First-principles data

## AlGe2As (Pmn21)
r2SCAN, on the structure from r2SCANh, of the electrons alone, at long wavelengths results
refractive index in r2SCAN: 3.459
birefringence in r2SCAN: 0.093

## Bi4Ti3O12 (Aea2)
r2SCAN, on the structure from HSE06, of the electrons alone, at long wavelengths results
refractive index in r2SCAN: 2.467
birefringence in r2SCAN: 0.096
expt.: Bi4Ti3O12 (phase not stated): refractive index = 2.6725 (at 589 nm)

## Al2InAuPd2Ti3Li2 (Imm2, No. 44)
r2SCAN, on the structure from B3LYP, of the electrons alone, at long wavelengths results
refractive index in r2SCAN: 4.926
birefringence in r2SCAN: 0.085

## LaSc3C3 (R3c)
r2SCAN, on the structure from HSEsol, of the electrons alone, at long wavelengths results
refractive index in r2SCAN: 4.214
birefringence in r2SCAN: 0.215